| Compound | Symmetry | Case | Theory | Remark | Result | measured |
|---|---|---|---|---|---|---|
| Sn2Te3 | P1 | +1% biaxial strain parallel to (001) | hybrid DFT (HSE06) | - | cell parameter a 6.571 Å; unit-cell edge length b 6.660 Å; c-axis length 9.420 Å; density 6.024 g/cc; mean nearest-neighbour (NN) spacing 2.874 Å; d_min(Sn–first shell) 2.919 Å | - |
| Ta5Mn3 | P4/mmm | - | DFT (r2SCAN) | - | cell parameter a 3.081 Å; c-axis length 12.80 Å; density 14.61 g/cc; mean nearest-neighbour (NN) spacing 2.650 Å | - |
| CsHgTlCl6 | P312 | - | hybrid DFT (HSE06) | - | cell parameter a 6.913 Å; c-axis length 7.761 Å; density 3.880 g/cc; mean nearest-neighbour (NN) spacing 2.715 Å; d_min(Hg–first shell) 2.689 Å; maximum distance from Hg to its first-shell neighbors 2.689 Å | - |
| LuAu3As2 | C2/m | at 7.5 GPa | DFT (PBEsol) | - | cell parameter a 15.24 Å; unit-cell edge length b 4.230 Å; c-axis length 7.092 Å; density 13.88 g/cc; mean nearest-neighbour (NN) spacing 2.566 Å; d_min(Lu–first shell) 2.784 Å | - |
| Sc3InAl2N6 | Amm2 | uniaxial [010] strain of -2.4% | hybrid DFT (HSE06) | - | cell parameter a 4.451 Å; unit-cell edge length b 4.334 Å; c-axis length 13.09 Å; density 5.099 g/cc; mean nearest-neighbour (NN) spacing 2.091 Å; d_min(N–first shell) 2.014 Å | - |
| B4NP2As | Pmm2 | at 2 GPa | r²SCAN+D3(BJ) | - | cell parameter a 3.077 Å; unit-cell edge length b 6.715 Å; c-axis length 5.362 Å; density 2.909 g/cc; mean nearest-neighbour (NN) spacing 1.708 Å; d_min(P–first shell) 1.735 Å | - |
| Y6PbGe3Si4 | P1 | -4.5% biaxial strain parallel to (001) | DFT (r2SCAN) | - | cell parameter a 5.547 Å; unit-cell edge length b 7.126 Å; c-axis length 8.479 Å; density 6.062 g/cc; mean nearest-neighbour (NN) spacing 2.585 Å; d_min(Si–first shell) 2.363 Å | - |
| BaPd2P2 | C2/m | at 3 GPa | DFT (r2SCAN) | doubtful: a label or description may not fit the structure that was computed | cell parameter a 6.186 Å; unit-cell edge length b 6.182 Å; c-axis length 10.38 Å | - |
| Pd3PtTe6 | R3m | - | DFT (PBEsol) | - | cell parameter a 4.021 Å; c-axis length 49.56 Å; density 9.189 g/cc; mean nearest-neighbour (NN) spacing 2.657 Å | - |
| In3Ga4P4As3 | R3m | - | DFT (r2SCAN) | - | cell parameter a 4.054 Å; c-axis length 69.82 Å; density 4.872 g/cc; mean nearest-neighbour (NN) spacing 2.445 Å | - |
| Pt5S8Se2 | P-3m1 | at 2 GPa | HSE06+D3 | - | cell parameter a 3.568 Å; c-axis length 24.07 Å; density 8.695 g/cc; mean nearest-neighbour (NN) spacing 2.391 Å; d_min(Pt–first shell) 2.373 Å; maximum distance from Pt to its first-shell neighbors 2.462 Å | - |
| MoPO5 | C2/c | at 6 GPa | DFT (r2SCAN) | - | cell parameter a 7.410 Å; unit-cell edge length b 6.823 Å; c-axis length 7.252 Å; density 4.350 g/cc; mean nearest-neighbour (NN) spacing 1.621 Å; d_min(P–first shell) 1.516 Å | MoPO5 (P4/n) at ambient pressure: density 4.19 g/cm³ (single crystal, X-ray density, X-ray diffraction) |
| CdZn4S2Se3 | Imm2 | -3% biaxial strain in the (100) plane | hybrid DFT (HSE06) | - | cell parameter a 4.101 Å; unit-cell edge length b 3.895 Å; c-axis length 27.67 Å; density 5.071 g/cc; mean nearest-neighbour (NN) spacing 2.398 Å; d_min(Se–first shell) 2.422 Å | - |
| V4CuNi3 | Fmm2 | +1.5% biaxial strain in the (001) plane | DFT (r2SCAN) | - | cell parameter a 5.024 Å; unit-cell edge length b 8.476 Å; c-axis length 9.031 Å; density 7.659 g/cc; mean nearest-neighbour (NN) spacing 2.507 Å; d_min(Cu–first shell) 2.512 Å | - |
| ZrMo3S8 | Imm2 | +1% biaxial strain in the (010) plane | r²SCAN+D3(BJ) | - | cell parameter a 3.285 Å; unit-cell edge length b 24.34 Å; c-axis length 5.734 Å; density 4.603 g/cc; mean nearest-neighbour (NN) spacing 2.432 Å; d_min(S–first shell) 2.417 Å | - |
| SnSi2O6 | C222 | at 5 GPa | DFT (r2SCAN) | - | cell parameter a 5.147 Å; unit-cell edge length b 9.136 Å; c-axis length 5.826 Å; density 3.284 g/cc; mean nearest-neighbour (NN) spacing 1.633 Å; Sn-site bond length averaged over the 4 nearest neighbours 1.914 Å | - |
| MoIn2SbO8 | Cmmm | - | DFT (r2SCAN) | - | cell parameter a 6.665 Å; unit-cell edge length b 6.860 Å; c-axis length 6.410 Å; density 6.519 g/cc; mean nearest-neighbour (NN) spacing 1.989 Å | - |
| MgLa2CoC | P4/mmm | at 4 GPa | DFT (r2SCAN) | - | cell parameter a 5.373 Å; c-axis length 3.616 Å; density 5.933 g/cc; mean nearest-neighbour (NN) spacing 2.446 Å; d_min(Mg–first shell) 3.238 Å; maximum distance from Mg to its first-shell neighbors 4.208 Å | - |
| BaSrGeAs2 | P2_1 | - | DFT (r2SCAN) | - | cell parameter a 7.573 Å; unit-cell edge length b 9.530 Å; c-axis length 8.636 Å; density 4.960 g/cc; mean nearest-neighbour (NN) spacing 2.717 Å; interaxial angle β in the conventional cell 106.0 deg | - |
| Ca3Ni8In | R3m | - | DFT (r2SCAN) | - | cell parameter a 4.976 Å; c-axis length 24.51 Å; density 6.677 g/cc; mean nearest-neighbour (NN) spacing 2.605 Å; d_min(Ni–first shell) 2.444 Å; maximum distance from Ni to its first-shell neighbors 2.532 Å | - |
| BaBiF6 | R-3m | at 4 GPa | DFT (r2SCAN) | - | cell parameter a 7.479 Å; c-axis length 7.571 Å; density 6.252 g/cc; mean nearest-neighbour (NN) spacing 2.202 Å; d_min(Ba–first shell) 2.719 Å; maximum distance from Ba to its first-shell neighbors 2.874 Å | - |
| BaRu2Ge2 | Fddd | at 3 GPa | DFT (r2SCAN) | - | cell parameter a 6.351 Å; unit-cell edge length b 10.50 Å; c-axis length 12.60 Å; density 7.663 g/cc; mean nearest-neighbour (NN) spacing 2.583 Å; d_min(Ba–first shell) 3.389 Å | - |
| Ga4Al4AsPSb6 | Cm | at 3 GPa | DFT (r2SCAN) | - | cell parameter a 28.59 Å; unit-cell edge length b 4.177 Å; c-axis length 7.231 Å; density 4.861 g/cc; mean nearest-neighbour (NN) spacing 2.527 Å; d_min(Sb–first shell) 2.587 Å | - |
| MgLaCu | C2/m | at 2 GPa | DFT (r2SCAN) | - | cell parameter a 12.20 Å; unit-cell edge length b 4.416 Å; c-axis length 5.344 Å; density 5.327 g/cc; mean nearest-neighbour (NN) spacing 2.718 Å; Cu-site bond length averaged over the 9 nearest neighbours 2.833 Å | - |